Computed values

At the r²SCAN level, sulfur-site chlorine in CaCu$_2$GeS$_4$ (I$\bar{4}$2m, #121) (1 in 16) shows a cell length a of 5.847 angstrom, a c of 9.742 angstrom, a mean distance between the dopant and its 3 nearest neighbours of 2.623 angstrom and a per-atom volume change ΔV/V$_0$ of 1.936 %. According to r²SCAN, BaAg2 (P6/mmm) has a cell length a of 4.861 angstrom, a c of 4.360 angstrom, a calculated density of 6.572 g/cc, an average nearest-neighbor distance ⟨d$_{NN}$⟩ of 3.055 angstrom and a shortest nearest-neighbor distance of 2.806 angstrom. According to r²SCAN, tellurium-site antimony (site 5 of 6) in MgZn$_5$Te$_6$ (P3m1, #156) (1 in 18) has a cell length a of 4.341 angstrom, a c of 21.58 angstrom, a mean distance between the dopant and its 4 nearest neighbours of 2.602 angstrom and a per-atom volume change ΔV/V$_0$ of -0.206 %. At the r2SCAN+D3(BJ) level, BiN$_9$ (P$\bar{1}$, #2) shows a cell length a of 6.440 angstrom, a unit-cell edge length b of 6.782 angstrom and a c of 6.832 angstrom. At the HSE level, Rb2TeAt6 (I4/m) shows a cell length a of 8.309 angstrom, a c of 12.66 angstrom, a calculated density of 5.923 g/cc, an average nearest-neighbor distance ⟨d$_{NN}$⟩ of 3.245 angstrom and a shortest nearest-neighbor distance of 3.045 angstrom. At the r²SCAN level, Sn substituting for Al in purple plague (AuAl2) (Fm-3m) (1 in 16) shows a cell length a of 6.044 angstrom, a mean distance between the dopant and its 4 nearest neighbours of 2.702 angstrom and a per-atom volume change ΔV/V$_0$ of 1.924 %. According to r²SCAN, niobium-site calcium in NbIr (P4/mmm, #123) (1 in 16) has a cell length a of 2.887 angstrom, a c of 3.847 angstrom, a mean distance between the dopant and its 12 nearest neighbours of 2.914 angstrom and a per-atom volume change ΔV/V$_0$ of 1.182 %. According to GGA-PBEsol, indium-site gold (4-fold site) in ordered BaMg$_2$In$_{1.5}$Ga$_{0.5}$ (C222, #21) (1 in 9) has a cell length a of 7.063 angstrom, a unit-cell edge length b of 6.802 angstrom, a c of 11.59 angstrom, a mean distance between the dopant and its 4 nearest neighbours of 2.699 angstrom and a per-atom volume change ΔV/V$_0$ of -1.239 %.